First-principles data

Formula & Symmetry & System & Functional & Remark & Result \\
\hline
pristine rutile SnO2(110) & - & surface O atom (bonded to 2 Sn, and to Mo of the adsorbate; 0.1 Å below the adsorbate-free surface's top heavy atom) beside the adsorbed product of the step MoO2Cl2 → MoO2Cl* + Cl*, adsorption density 0.78 nm⁻² & PBEsol ΔSCF on r2SCAN+rVV10 geometries & its lab check passed, but had no case like this; the product may have lower forms & O 1s BE (vs. E_vac of the adsorbate-free surface, one-point calibration to experiment) 537.17 eV; O 1s binding energy shift relative to the substrate peak 0.34 eV \\
HfO2 in the tetragonal P42/nmc phase & - & on a (011) polar-phase template at 0% epitaxial strain, each phase in its own minimum-energy orientation & r2SCAN+rVV10 & not checked against measurements & one third of the trace of the optical dielectric tensor 4.75 \\
gas-phase reaction TiH(OMe)3 → Ti(OMe)2 + MeOH & - & - & r2SCAN-D4//PBE0-D3(BJ) & not checked against measurements; the saddle lies below the separated products; the program warned about an electronic state; the products need a change of spin & ΔH‡ (298 K), one step 245.2 kJ/mol \\
wurtzite-type AlN doped with beryllium on 8.33% of the cation sites and oxygen on 8.33% of the anion sites & - & cell and ions relaxed to zero stress, single Al44Be4N44O4 SQS cell & HSE06 & the same calculation in r2SCAN+rVV10 missed its lab check & electromechanical coupling factor kt² 8.0 % \\
aqueous-phase Si–O bond scission in the SiO2 cluster model Si(OSiH3)2F-OSiH3 by HO2⁻ without O–O cleavage in the anion & - & 3 additional explicit H₂O, etchant at 1 mol L⁻¹, associative reaction path & B3LYP-D4/C-PCM & this method missed its lab check & free energy rise between the two structures that determine the ωB97M-V barrier (25 °C) 57.5 kJ/mol \\
gaseous Si(iBu)F3 & - & name: trifluoro(isobutyl)silane & ωB97M-V//ωB97X-D3(BJ) & the ion is at best metastable & Si 3p component of the MO hosting the attached electron after geometry relaxation of the anion 43 %; Si 3s component of the MO hosting the attached electron after geometry relaxation of the anion 24 %; F 2p component of the MO hosting the attached electron after geometry relaxation of the anion 17 %; fraction of the relaxed anion's excess-electron orbital outside the occupied free-atom shells 9 %; root-mean-square radius of the excess electron's orbital at the optimized anion geometry 1.9 angstrom \\
tetragonal TiBaO3 & #99 & molybdenum atom occupying a titanium lattice site (MoTi) & DD-RSH-CAM & the perfect host is probably unstable at 0 K; less sure for a partly filled d or f shell & trap level Et − Ev (2+/+) 2.72 eV; trap depth Ec − Et (2+/+) 1.64 eV; trap level Et − Ev (+/−) 3.01 eV; trap depth Ec − Et (+/−) 1.35 eV; trap level Et − Ev (−/3−) 3.16 eV; trap depth Ec − Et (−/3−) 1.19 eV \\
monoclinic P21/c Hf0.5Zr0.5O2 with 6.25% cation-site Gd doping and 1.56% of O sites vacant for charge compensation & - & Hf15Zr15Gd2O63 SQS supercell, one configuration, matched to the polar phase's (001) plane at -3% biaxial strain, own lowest-energy orientation & r2SCAN+rVV10 & - & density ρ 8.237 g/cm^3; effective IR-active phonon frequency 365 cm^-1 \\
SiH2I2 adsorbed on Ge(100)-(2×1), with one H on each dimer atom & - & coverage 0.78 per nm², intact & r2SCAN+rVV10 & - & adsorbate net charge from Bader analysis 0.01 e; vacuum level shift ΔE_vac due to adsorption -0.19 eV \\
splitting of an adsorbed H2 molecule into 2 H adatoms on Cl-precovered Mo(110), Cl coverage 8.9 nm⁻² & - & surface cell area 1.12 nm² & RPBE//rev-vdW-DF2 & the layer rearranges into a higher form than its reference, and a lower one may exist & activation barrier for the back reaction starting from separately adsorbed products 0.80 eV \\
amorphous phase of In-Ga-Zn-O with 1:3:6 cation stoichiometry & - & Zn atom (neighbours O at 1.87, 1.92 and 1.95 Å; nearest metal Zn at 2.86 Å; 2.2 Å from the defect) at an O vacancy (charge +1; the missing O was bonded to 1 Ga and 3 Zn; nearest metals Zn at 1.7 Å, Zn at 1.9 Å, Zn at 2.2 Å, Zn at 2.9 Å and Ga at 2.9 Å) & r2SCAN & a learned potential made the glass; this form is never the stable one in HSE06 & local s spin magnetization inside the PAW sphere 0.019 electrons; p-electron spin moment of the atom within its PAW sphere 0.033 electrons; on-site d spin population (PAW sphere) 0.016 electrons \\
SiHCl adsorbed on Ru/Si-terminated CsCl-type RuSi(110) & - & - & optB88-vdW//rev-vdW-DF2 & the same calculation in rev-vdW-DF2 missed its lab check & reaction energy to form it from the gases SiH4, HCl and H2 -1.73 eV \\